Calculated properties

1. CoCuAl<sub>2</sub> [Pmc2<sub>1</sub>, #26]: PBEsol compression modulus 145 GPa
2. Cs<sub>2</sub>SCl<sub>4</sub>Br<sub>2</sub> [I4/mmm, #139]: PET-MAD-S 1.6 (machine-learned potential) compression modulus 11 GPa
3. Lu<sub>3</sub>AgGa<sub>2</sub> [P4/mmm, #123]: PBEsol compression modulus 78 GPa
4. ScZrAl [I4mm, #107]: PET-OMat-S (machine-learned potential) compression modulus 78 GPa
5. In2Te5 [C2/m]: rVV10 compression modulus 22 GPa
6. CdMn2Y [R3m]: MACE-MPA-0 (machine-learned potential) compression modulus 71 GPa
7. Ca<sub>3</sub>SeC<sub>3</sub> [P-6m2, #187]: B3LYP compression modulus 59 GPa
8. ZrNiSi [P6<sub>3</sub>mc, #186]: HSE06 compression modulus 167 GPa
9. WPt<sub>2</sub>Al [P4/mmm, #123]: PBEsol compression modulus 259 GPa
10. Cs<sub>2</sub>NaIrCl<sub>6</sub> [Fm-3m, #225]: PBEsol compression modulus 24 GPa
11. MoGaB<sub>4</sub> [Immm, #71]: PBEsol compression modulus 236 GPa
12. ZnCdSi<sub>2</sub>P<sub>3</sub>As [P1, #1]: PET-OMAD-S (machine-learned potential) compression modulus 80 GPa
13. MgSnTe<sub>2</sub> [P3m1, #156]: BEEF-vdW compression modulus 28 GPa
14. BaCdSnO<sub>4</sub> [Pmc2<sub>1</sub>, #26]: MACE-MPA-0 (machine-learned potential) compression modulus 67 GPa
15. Ta<sub>2</sub>NbMoC<sub>3</sub> [R3m, #160]: PBEsol compression modulus 297 GPa
16. BaMgTe<sub>2</sub> [R-3m, #166]: PET-MAD-S 1.6 (machine-learned potential) compression modulus 41 GPa